Computed values

| crystal | space group | case | theory | remark | result |
|---|---|---|---|---|---|
| hydrogen–carbon neutral-atom pair in isolation | - | lowest-lying state found, unrestricted orbitals | scalar-relativistic r²SCAN | - | ⟨S²⟩ at 0.6 Å 3.75; ⟨S²⟩ at 0.7 Å 3.75; ⟨S²⟩ at 0.8 Å 3.75; ⟨S²⟩ at 0.9 Å 0.76 |
| dimerized Si(100) (2×1) with a monolayer of H, one on each dimer atom | - | surface Si atom (bonded to 3 Si, and to N of the adsorbate; 1.2 Å below the adsorbate-free surface's top heavy atom) beside reacted NF3 (split into FN (on Si) and 2 × F (on Si)), coverage 0.85 × 10¹⁴ cm⁻² | r²SCAN on r²SCAN+rVV10 geometries | other products may be lower | ground-state partial charge on Si from Bader analysis 0.69 e; final-state Bader charge of Si, including the core-hole charge -0.40 e |
| reaction Al(CH3)2Cl* → Al(CH3)Cl* + CH3* on Al-terminated θ-CuAl2(001) precovered with 15.7 Al per nm² | - | 1.46 nm² of surface per periodic cell | harmonic transition-state theory on optB88-vdW//rev-vdW-DF2 | the same calculation in rev-vdW-DF2 missed its lab check on clean surfaces' barriers; may be too fast, as any rise to the separated fragments isn't counted | log10 of the forward rate constant in s⁻¹ at 200 °C 9.9; log10 of the forward rate constant in s⁻¹ at 300 °C 10.4; log10 of the forward rate constant in s⁻¹ at 400 °C 10.7; log10 of the reaction probability per incident gas molecule at 300 °C 0.0 |
| beta-SiC | - | substitutional potassium on the silicon site, defect charge +1, spin moment 2 μB, concentration 1·10²⁰ cm⁻³, neglecting scattering by free electrons and holes | PBEsol (partly with r²SCAN force constants) + T-matrix and Boltzmann transport | the same calculation in r2SCAN missed its lab check on dopants that give free carriers; leaves out scattering by the defect's spin or reorientation; may not be converged in the phonon mesh | lattice thermal conductivity at 300 K with defect scattering from the mass difference only 416 W m⁻¹ K⁻¹ |
| interstitial H near the interface of SiO2 on Si(001) (model 2) | - | 1.9 Å into the Si from interface 2, bonded to 2 Si at charge +1, bonded to 1 Si at charge -1 | hybrid DFT (HSE06) | one site in one model; this method missed its lab check; includes rebonding | vertical transition level relative to the Si valence band maximum, q = 0 → -1 1.25 eV; E_relax after vertical transition (0 → -1) 0.43 eV; ΔQ = (Σ mi ΔR_i²)^½ between charge states 0 and -1 7.0 amu^½ Å |
| polar orthorhombic (Pca21) Hf0.5Zr0.5O2 with Y on 18.8% of the cation sites and compensating vacancies on 4.69% of the O sites | - | stress-free, one quasi-random Hf13Zr13Y6O61 cell, single domain, axis 1 the long one and 3 along the polarization as counted from fluorite | hybrid DFT (HSE06) | not checked against measurements; the polar phase is strongly distorted; a more distorted form of the stress-free polar phase is lower | stiffness matrix element C11 330 GPa; stiffness matrix element C22 384 GPa; stiffness matrix element C33 373 GPa; stiffness matrix element C23 123 GPa; stiffness matrix element C13 95 GPa; stiffness matrix element C12 126 GPa |
| elementary step CH2NH* → CH2N* + H* on the Si-terminated (011) surface of PtSi (axes b < a < c) | - | - | harmonic transition-state theory on optB88-vdW//rev-vdW-DF2 | the same calculation in rev-vdW-DF2 missed its lab check on barriers | log10 of the forward rate constant in s⁻¹ at 200 °C -0.4; log10 of the forward rate constant in s⁻¹ at 300 °C 2.1; log10 of the forward rate constant in s⁻¹ at 400 °C 3.8; log₁₀(k_−1/s⁻¹), reverse step, per site with θ = 1 for each reacting adsorbate, T = 300 °C 1.6; log10 of the reaction probability per incident gas molecule at 300 °C 0.0 |
| IrSi | No. 62 | slip on (101) with slip vector [010], glide-plane interlayer distance 1.69 Å, b the shortest and c the longest cell axis | RPBE on r²SCAN geometries | not checked against measurements | unstable SFE with out-of-plane relaxation only 1305 mJ/m² |
| a-Ta2O5 slab with 4.7 surface OH per nm² | - | methoxo(methyl)bis(methylcyclopentadienyl)hafnium adsorbed, cell footprint 1.27 nm² | transition-state theory on r²SCAN+rVV10 | not checked against measurements; one patch of a glass that a learned potential made; the adsorbed molecule has a nearly broken bond; the slab has a lower form | Arrhenius parameter Ea of molecular desorption at 250 °C 1.79 eV; log10 of the pre-exponential factor for molecular desorption in s⁻¹ at 250 °C 21.8; log10 of the rate constant for non-dissociative desorption in s⁻¹ at 150 °C 0.4; log10 of the rate constant for non-dissociative desorption in s⁻¹ at 250 °C 4.5; log10 of the rate constant for non-dissociative desorption in s⁻¹ at 350 °C 7.2; log10 of the rate constant for non-dissociative desorption in s⁻¹ at 450 °C 9.2 |
| amorphous 1:1:4 indium-gallium-zinc oxide | - | Zn atom (bonded to 4 O; 3.54 Å from the defect) at an O vacancy holding two H (charge 0; as two H on metals; the missing O was bonded to 1 In and 3 Zn; nearest metals Zn at 1.9 Å, Zn at 2.1 Å, Zn at 2.3 Å, In at 2.6 Å and Zn at 3.1 Å) | DFT (r2SCAN) | not checked against measurements; a learned potential made the glass; with the core hole its sign may differ | ΔEB(Zn 1s, initial state) with respect to the pristine-film Zn average 0.09 eV; initial-state Zn 1s core-level shift (CLS) from the same atom's binding energy in the pristine structure -0.04 eV |
| the reaction AlH2(CH3)* → AlH(CH3)* + H* on Al/Ir-terminated IrAl(110) | - | - | r²SCAN+rVV10//rev-vdW-DF2 | the same calculation in rev-vdW-DF2 missed its lab check; a bond is so stretched that an adsorbate may be little more than its pieces | Ea from the adsorbed reactant 0.14 eV |
| gas-phase reaction Ti(vinyl)(NMe2)3 → Ti(NMe2)3 + vinyl | - | - | PBE0-D3(BJ) | not checked against measurements | bond dissociation energy at 298 K (as an enthalpy) 299.7 kJ mol⁻¹; entropy change of the reaction at 298 K and 1 bar 172 J/(mol K) |
| the gas-phase dissociative ionization e⁻ + Ni(CO)(CNMe) → Ni(CO)⁺ + CNMe + 2 e⁻ | - | CNMe: methyl isocyanide | CCSD(T)//ωB97X-D3(BJ) | not checked against measurements; some of this molecule's thresholds have a large triples correction | Eth (thermochemical, 0 K) 9.95 eV |
| Ge | - | vacancy, at the measured lattice, charge -2, spin 1, about C3v symmetry, nucleus: Ge with 4 Ge at 2.45 to 2.51 Å, 2.51 Å from the atom with the most spin, mean of 6 alike | r²SCAN on HSE06 geometries | the ground state is unsure; probably depends on the cell's size; sensitive to the k-mesh | integrated spin magnetization in the atom's Voronoi volume 0.054 electrons |
| TaN | No. 187 | unsupported 0.44-nm-thick nanosheet with (11-20) faces, made, 3-layer slab at 300 K, current in the [1-100] direction | PBEsol on rescaled r²SCAN geometries | not checked against measurements | ballistic conductance per unit width for a Fermi level shift of -0.2 eV 4.09 G₀/nm; ballistic conductance per unit width for a Fermi level shift of -0.1 eV 4.04 G₀/nm; ballistic conductance per unit width for a Fermi level shift of +0.1 eV 3.71 G₀/nm; ballistic conductance per unit width for a Fermi level shift of +0.2 eV 3.32 G₀/nm |
| Ru | No. 194 | carbon interstitial | RPBE | not checked against measurements | ΔEf relative to the most stable C site 0.00 eV |
| amorphous InGaO_x (In/Ga = 1/5) | - | O atom (bonded to 1 In and 2 Ga; 2.39 Å from the defect) at interstitial H (charge -1; as a hydroxyl; nearest metals Ga at 2.4 Å, Ga at 2.4 Å, In at 2.5 Å, In at 2.6 Å and Ga at 3.0 Å) | HSE06 on r²SCAN geometries | such values missed their lab check; a learned potential made the glass; metals trap two of the electrons, and in HSE06 such forms are almost never as stable as charge +1 | ¹⁷O C_Q 6.63 MHz |
| wurtzite AlN with Zn on 16.7% of the cation sites and Si on 16.7% of the cation sites | - | (0001) film at +1% biaxial strain, one quasi-random Al32Zn8Si8N48 cell, single domain | r²SCAN+rVV10 | this method missed its lab check | effective d33 of a film clamped by its substrate, along the film normal 3.76 pm/V |
| alpha-cristobalite SiO2 (101) surface carrying 4.9 × 10¹⁴ single silanols/cm² | - | band of the O-H stretch of weakly hydrogen-bonded OH bonded to Si (2 modes per cell) at the reacting site after the step O-H* + Si(nPr)Cl3 → O-Si(nPr)Cl2* + HCl, cell covering 1.6 square nanometres | DFT (PBEsol) | not checked against measurements; the product may have lower forms | per-cell infrared absorption intensity for light polarized normal to the surface 220 km/mol |
| monoclinic ZrO2 | P21/c | As on Zr's site, charge -1, atom: O with 3 Zr at 2.09 to 2.15 Å and 1 As at 2.64 Å, 2.6 Å from the defect | HSE06 ΔSCF on r²SCAN geometries | such values missed their lab check | O 1s BE shift referenced to the same crystallographic site in the pristine host -0.83 eV; O 1s BE shift referenced to the mean over O sites in the pristine host -0.58 eV |
| theta-Al2O3 | - | substitutional silicon on the aluminum site, lowest-energy structure taken separately for each charge | DD-r²SCAN | not checked against measurements | lowest principal value of the elastic dipole tensor for q = +1, EF = E_VBM (positive = expansive) -5.0 eV; median eigenvalue of Pij for q = +1 and EF = Ev (positive = lattice expansion) -2.4 eV; maximum eigenvalue of the elastic dipole tensor Pij for q = +1 and EF = E_VBM (positive = expansive) -0.4 eV |
| a free-standing (101) film of 5 cation layers cut from rutile (P42/mnm) GeO2 | - | bare | r²SCAN on r²SCAN+rVV10 geometries | not checked against measurements | surface formation energy (mean of both faces) 1.79 J/m^2; energy above the bulk P42/mnm rutile phase 519.1 meV per cation; magnitude of the vacuum-level offset between the two faces 0.00 eV |
| Si3N4/Al0.25Ga0.75N structure with polar interfaces | - | N atom (bonded to 2 Si at 1.73 to 1.78 Å and 1 Ga at 2.01 Å; 2.7 Å from the defect's centre; 1.4 Å into the amorphous Si3N4 from the interface at the metal face (0001) of Al0.25Ga0.75N) at interstitial H (charge -1; 0.9 Å into the amorphous Si3N4 from the interface at the metal face (0001) of Al0.25Ga0.75N) in a stack | r²SCAN ΔSCF on HSE06 geometries | atoms' shifts narrowly missed their lab check; one small model of the interface; a bond of the stack has broken | N 1s core-level shift relative to the same atom in the defect-free structure -1.84 eV |
| amorphous InGaZnO4 | - | O atom (bonded to 1 In, 2 Ga and 1 Zn; 3.20 Å from the defect) at an O vacancy holding one H (charge -1; as H on metal; the missing O was bonded to 1 In, 1 Ga and 2 Zn; nearest metals Zn at 1.9 Å, Zn at 2.1 Å, In at 2.7 Å, Ga at 2.7 Å and Zn at 3.1 Å) | HSE06 on r²SCAN geometries | such values missed their lab check; a learned potential made the glass; metals trap two of the electrons, and in HSE06 such forms are almost never as stable as charge +1 | ¹⁷O C_Q -3.22 MHz |
| clean β-Si3N4(0001) surface | - | S atom (in SH; bonded to H, and to Si of the surface; donating an H bond to N) of reacted H2S (split into SH (on Si) and H (on N)), coverage 0.67 × 10¹⁴ cm⁻² | r²SCAN+rVV10 | the surface is metastable, as it has a lower form; other products may be lower | d_S-H 1.38 Å; adsorbate–surface S–Si bond length 2.10 Å; length of the hydrogen bond donated to nitrogen, measured between H and the acceptor 1.80 Å; height relative to the topmost heavy atom of the surface before adsorption 1.7 Å |
| reaction CO* → C* + O* on Si-terminated hexagonal MoSi2(10-11) | - | - | rev-vdW-DF2 | - | C-O bond length in the transition state (breaking bond) 1.88 Å; TS imaginary mode frequency with a frozen slab (absolute value) 309 cm^-1; net Bader charge of the adsorbate at the transition state -2.98 e; E_ZPE(TS) − E_ZPE(IS) -0.05 eV |
| gaseous Mo(CO)⁺ | - | sextet, cation of: carbonylmolybdenum | ωB97X-D3(BJ) | - | charge on the Mo atom from Hirshfeld population analysis (HPA) 0.80 e; Hirshfeld charge on the CO ligand 0.20 e; net Hirshfeld spin population at the Mo site 4.75; carbonyl ligand Hirshfeld spin population 0.25 |
| reaction Ir(EtCp)(cod)* → Ir(cyclo[C(CHCH3)CHCHCHCH])(cod)* + H* on Ir(111) precovered with 1.2 (EtCp) per nm² | - | 1.61 nm² cell, cod: 1,5-cyclooctadiene | harmonic transition-state theory on RPBE//rev-vdW-DF2 | the barrier may be too high, as the path starts above the reactants' lowest state; any barrier to entering the layer is left out; may be too fast, as any rise to the separated fragments isn't counted | log10 of the reactive uptake coefficient at 300 °C, excluding site blocking by the layer -21.9 |
| gaseous MoO2Cl2(OH2) | - | name: aquadichlorodioxomolybdenum | ωB97X-D3(BJ) | - | charge on the Mo atom from Hirshfeld population analysis (HPA) 0.86 e; stockholder (Hirshfeld) charge on each O atom attached solely to the central Mo -0.29 e; Hirshfeld partial charge on each chlorine atom -0.21 e; Hirshfeld charge on the aqua ligand 0.15 e |
| dissociation of gaseous Co(SiCl3)(CO)4 into Co(SiCl3)(CO)3 and CO | - | - | ωB97M-V//ωB97X-D3(BJ) | not checked against measurements | D_0 1.41 eV |
| clean NiSi(010) (Pnma setting, b the shortest axis) | - | surface Ni atom (bonded to 5 Si, and to Ga of the adsorbate; 0.1 Å below the adsorbate-free surface's top heavy atom) beside intact adsorbed GaEt3, coverage 0.89 × 10¹⁴ cm⁻² | r²SCAN ΔSCF on r²SCAN+rVV10 geometries | its lab check passed, but had no case like this; the thin slab distorts; the surface is metastable, as it has a lower form; partly dissociated, with a bond stretched by over 18%; its calibration, in a metal, may not carry over; at best metastable, as a reacted form is lower | Ni 2p3/2 core-level binding energy relative to EF (calibrated against one experimental peak) 853.16 eV |
| one magnesium atom incorporated on the niobium sublattice of NbSi2 at 3.3 Å below the silicon-terminated (10-12) face | - | - | rev-vdW-DF2 | this method missed its lab check on pure metals | E_f(Mg_Nb) with respect to solid Mg and Nb 2.49 eV; segregation energy ΔE_seg referenced to a like site 4.1 Å beneath the surface (negative values favour this site) -0.34 eV |